First-principles data

1. strontium hexagallate magnetoplumbite: HSE calculated least direct gap 3.99 eV, calculated band gap with spin-orbit coupling 3.99 eV